First-principles data

We ran RPBE on interstitial B at the (101) twin boundary in MnP-type NiSi (one solute atom per 1.01 nm²) (remark: not checked against measurements) and found that its E$_{seg}$ at the most stable site, relative to a bulk NiSi interstitial site (negative = bound) is -1.91 eV.